Simulation summary

## monoclinic Ti2N2O (010) surface [Cc], 7.7-Å-thick slab
r2SCAN meta-GGA results
conduction band minimum below the vacuum level: 4.50 eV

## monoclinic WMoS2Se2 [Pm], 2D form, thickness 1 layer
HSE06@PBE results
remark: doubtful
conduction band minimum below the vacuum level: 3.10 eV

## rhombohedral SnSb2Te4 [R-3m], 2D form, thickness 1 layer
r2SCAN+rVV10 results
conduction band minimum below the vacuum level: 4.21 eV

## GaNO4 [I-4], (100) surface, 4.5 Å film
DFT (PBEsol) results
conduction band minimum below the vacuum level: 4.60 eV